First-principles data

According to r²SCAN+rVV10, substitutional Zn on the Co site in Mn2CoIn (F-43m) (1 in 8) (remark: doubtful) has a substitution energy of 2.3 eV.
According to MACE-MPA-0 (machine-learned potential), substitutional Cd on the Na site in Na2AgP (Cmcm) (1 in 16) has a substitution energy of 0.9 eV.
According to r²SCAN, substitutional Ge on the Al site (next to 6 Al, 3 Hf and 3 Nb) in Hf3NbAl2C2 (P3m1) (1 in 8) has a substitution energy of -0.3 eV.
According to rVV10, substitutional Au on the In site (site 2 of 2) in In3Te4 (R-3m) (1 in 12) has a substitution energy of 0.9 eV.
At the PET-OMat-S (machine-learned potential) level, substitutional Pb on the Al site in LaAg3Al2 (P6/mmm) (1 in 12) shows a substitution energy of 0.9 eV.
At the GAM level, substitutional P on the Se site in CuIn5S4Se4 (P-42m) (1 in 8) (remark: doubtful: it includes the strain energy of another functional's geometry) shows a substitution energy of 1.6 eV.
According to DFT-LDA, substitutional S on the Se site in Sb2Se2Te (R-3m) (1 in 14) (remark: doubtful: it includes the strain energy of another functional's geometry) has a substitution energy of -0.2 eV.
According to r²SCAN, Ge substituting for Sb in Y2Sb (I4/mmm) (1 in 10) has a substitution energy of 0.7 eV.
According to PET-OMAD-S (machine-learned potential), substitutional Ta on the Hf site in HfZr4N4 (I4/m) (1 in 4) has a substitution energy of 0.9 eV.
At the MS2 level, substitutional Na on the Li site in layered lithium niobite (1 in 8) (remark: doubtful: it includes the strain energy of another functional's geometry) shows a substitution energy of 1.0 eV.
At the HSE level, substitutional N on the B site in Nb3B2 (P4/mbm) (1 in 12) shows a substitution energy of 1.3 eV.
According to vdW-DF-C09, substitutional H on the O site (3-fold site) in a sheet of palladium selenite (1 in 18) (remark: doubtful: it includes the strain energy of another functional's geometry) has a substitution energy of 1.9 eV.